First-principles data

Crystal  Symmetry  Case  Functional  Remark  Result
α-cristobalite SiO2(101) with 4.9 single silanols per nm²  -  reaction O-Ta(NMe2)4* → O-TaH(NMe2)3* + MeN=CH2 (β-hydride elimination; following O-H* + Ta(NMe2)5 → O-Ta(NMe2)4* + HNMe2; the grafted Ta is bonded to one O of the surface), 1.63 nm² cell  transition-state theory on r2SCAN+rVV10  not checked against measurements; a lower path may exist; the products lie above the transition state; the saddle may be that of another motion  log10 of the rate constant of crossing the barrier in s⁻¹ (100 °C) -9.9; log10 of the rate constant of crossing the barrier in s⁻¹ (200 °C) -5.0; log10 of the rate constant of crossing the barrier in s⁻¹ (300 °C) -1.8; log10 of the rate constant of crossing the barrier in s⁻¹ (400 °C) 0.5
N(Si)2 dangling-bond defect near the interfaces of Si$_3$N$_4$ with the polar faces of Al$_{0.25}$Ga$_{0.75}$N  -  2.4 Å into the amorphous Si3N4 from interface 2, the N face, (000-1), of Al0.25Ga0.75N against Si3N4, total charge 0, reaction: N-H + H′2 → N-H′ + HH′  HISS  one path at one site in one model; an end point may not be fully relaxed; the path dips below its end; not checked against measurements  reaction energy (final less initial state) 0.00 eV
amorphous In-Ga-Zn oxide (In:Ga:Zn = 5:1:3)  -  In atom (bonded to 5 O; 2.64 Å from the defect) at an O vacancy holding two H (charge +2; as one H on metal and a hydroxyl; the missing O was bonded to 2 In and 2 Zn; nearest metals In at 1.9 Å, Zn at 2.1 Å, Zn at 2.2 Å, In at 2.6 Å and Zn at 3.7 Å)  DFT (r2SCAN)  not checked against measurements; a learned potential made the glass; without the cell's charged background, about 0.2 eV higher per unit of positive charge; with the core hole its sign may differ  initial-state In 1s binding-energy shift (relative to its element's mean in the defect-free film) 0.50 eV; initial-state In 1s binding-energy shift (relative to the same atom without the defect) 0.12 eV
C_O with added H near the a-Al$_2$O$_3$/a-InGa$_3$Zn$_2$O$_8$ interface  -  at a depth of 1.0 Å in amorphous InGa$_3$Zn$_2$O$_8$ from interface 1  hybrid DFT (HSE06)  one site in one model; the passivant doesn't stay bonded at the defect; its depth differs with its charge; this method missed its lab check  isotropic C-13 hyperfine coupling of the atom with the most spin (charge state +2) 83.9 MHz
solid La(C12H24N3)3 (C12H24N3 has SMILES CC(C)N=C([N-]C(C)C)N1CCCCC1)  -  molecular crystal, space group P-1, 2 formula units per primitive cell, hypothetical packing copied from the Ce analogue  rev-vdW-DF2  this method missed its lab check on differences between like compounds; this functional's sublimation energies depend on the pseudopotentials  static sublimation energy (no vibrations) 187.7 kJ/mol; sublimation enthalpy at 298 K (estimated as the static energy minus 2RT) 182.7 kJ/mol; energy to separate the crystal into unrelaxed molecules 195.1 kJ/mol; energy change of a free molecule on relaxing from its shape in the crystal -7.4 kJ/mol
chlorine interfacial diffusion at the coincidence-lattice interface of Cu(111) against O-terminated SiO$_2$ α-quartz (0001)  -  commensurate 4:1 interface supercell, rotated 0°, SiO$_2$ strained 2.8%/2.8%  DFT (r2SCAN)  this method missed its lab check; an idealized interface; may depend on the cell's width  migration barrier of the Cl interstitial or interstitialcy (along [-101]) 1.91 eV; migration barrier of the Cl interstitial or interstitialcy (along [1-21]) 1.91 eV
OsAl  No. 221  He trapped at a vacancy of Al, 7 Al and 7 Os neighbouring He, after migration of one Os from its own sublattice to that of Al  RPBE on rescaled r2SCAN geometries  not checked against measurements; the lone vacancy reconstructs, with one Os atom moved from its own site to a site of Al  binding energy of interstitial He to the vacancy (positive if they attract, without zero-point energy) 3.21 eV; binding energy of interstitial He to the vacancy (positive if they attract, with zero-point energy from r2SCAN) 3.21 eV
Co$_{65}$Mo$_{35}$ as a non-crystalline solid  -  quenched from the melt, started from a ferromagnetic spin configuration  DFT-PBEsol  a learned potential made the glass  rough share of the projected density of states at the Fermi level (on Co) 76 %; rough share of the projected density of states at the Fermi level (on Mo) 24 %